Computed values

- PtTeO3 (P2_1/m, No. 11): r²SCAN+rVV10 mean distance from Pt to its 4 nearest neighbours 2.013 Å